{"formula": "Ge2Ir4O3", "sg": "R-3m", "xc": "r2SCAN", "E_f [eV/atom]": -0.5}